Calculated properties

## Hf (P6_3/mmc), under uniaxial tension along [2-1-10], all other stress components relaxed
r²SCAN results
initial modulus of elasticity: 160 GPa

## LiF (Fm-3m), in tension along [110], other stresses relaxed
r²SCAN results
initial modulus of elasticity: 150 GPa